Calculated properties

Task: estimate the anisotropic Eliashberg theory in r2SCAN result for LiLa2Mg16 (#160).
Answer: anisotropic Eliashberg Tc (r2SCAN) 0.0 K

Q: What does anisotropic Eliashberg theory in r2SCAN give for Ti3B2N2 (R-3m)?
A: The anisotropic Eliashberg Tc (r2SCAN) is 2.7 K.

Q: What does anisotropic Eliashberg theory in r2SCAN give for Sc4O3N (R-3m)?
A: The anisotropic Eliashberg Tc (r2SCAN) is 8.8 K.

Task: estimate the anisotropic Eliashberg theory in r2SCAN result for holmium dodecaboride (#225).
Answer: anisotropic Eliashberg Tc (r2SCAN) 0.0 K

Task: estimate the anisotropic Eliashberg theory in r2SCAN result for PdSbAs (P213).
Answer: anisotropic Eliashberg Tc (r2SCAN) 0.0 K

Task: estimate the anisotropic Eliashberg theory in r2SCAN result for Nb6C5N (#12).
Answer: anisotropic Eliashberg Tc (r2SCAN) 16.7 K

Q: What does anisotropic Eliashberg theory in r2SCAN give for Nb2V3Ge (P63/mmc)?
A: The anisotropic Eliashberg Tc (r2SCAN) is 11.5 K.

Task: estimate the anisotropic Eliashberg theory in r2SCAN result for zirconium sesquioxide (#115).
Answer: anisotropic Eliashberg Tc (r2SCAN) 0.3 K

Task: estimate the anisotropic Eliashberg theory in r2SCAN result for ZnGaAl (P3m1).
Answer: anisotropic Eliashberg Tc (r2SCAN) 4.0 K

Q: What does anisotropic Eliashberg theory in r2SCAN give for V4SiC2 (#63)?
A: The anisotropic Eliashberg Tc (r2SCAN) is 0.4 K.

Task: estimate the anisotropic Eliashberg theory in r2SCAN result for ScPtSi (Pnma).
Answer: anisotropic Eliashberg Tc (r2SCAN) 0.3 K

Task: estimate the anisotropic Eliashberg theory in r2SCAN result for HfTi3TaN5 (#8).
Answer: anisotropic Eliashberg Tc (r2SCAN) 15.0 K